First-principles data

Compound & Symmetry & Case & Functional & Remark & Result \\
\hline
ZrCoH3 & Cmcm & (100) surface, 7.1 Å film & PBE & - & film thickness measured between the outermost atomic centers 5.794 Å; min. internuclear distance 1.604 Å \\
Cu$_2$Ge$_2$Sr(100) surface & I4/mmm, #139 & 8.4 Å film & PBEsol & - & E$_{vac}$ − E$_F$ 3.98 eV \\
Hg$_3$Mg$_3$SSe$_5$ & P31m, #157 & - & MACE-MPA-0 (machine-learned potential) & - & E$_f$ -0.73 eV per atom \\
ordered Ga$_{0.5}$Al$_{0.5}$P$_{0.5}$Sb$_{0.5}$(11$\bar{2}$0) surface & R3m, #160 & 6.2 Å film & PBE & - & mean NN distance 2.445 Å; film thickness measured between the outermost atomic centers 4.961 Å; min. internuclear distance 2.349 Å \\
In2GaSbAs2 & P3m1 & neutral As-on-Ga antisite, 24-atom cell & PBE & - & calculated occupied-unoccupied gap 0.000 eV \\
bismuth telluride & - & ultrathin sheet & PBEsol & - & calculated largest energy gap near the Fermi level 0.948 eV; calculated occupied-unoccupied gap 0.948 eV \\
stannite-type CZTSe & - & I$_{Se}$, 1 in 20 & PBEsol & doubtful & total spin magnetic moment of the cell 0.110 μ_B; maximum local spin moment 0.016 μ_B \\
AgCuZn3 & P3m1 & (11-20) surface, 8.5 Å film & LDA & doubtful: it includes the strain energy of another functional's geometry & γ$_{surf}$ 1.40 J m-2 \\
ordered BiBr$_{0.5}$ICl$_{1.5}$ & - & ultrathin sheet & HSE06@PBE & doubtful & ionization potential 7.65 eV \\
Co$_3$GeRuSi$_3$ & R3, #146 & Pd$_{Ru}$, 1 in 4 & SevenNet-l3i5 (machine-learned potential) & - & ΔE$_{sub}$ 0.30 eV \\
ordered LiCd$_{0.5}$Zn$_{0.5}$P & R3m, #160 & Al$_{Zn}$, under +2% of biaxial strain in the (0001) plane ({111} on the underlying cubic axes), 1 in 4 & LDA & doubtful & ΔE$_{sub}$ 0.52 eV \\
MoNTa(100) surface & P4/nmm, #129 & 4.6 Å film & PBE & - & γ$_{surf}$ 3.05 J m-2 \\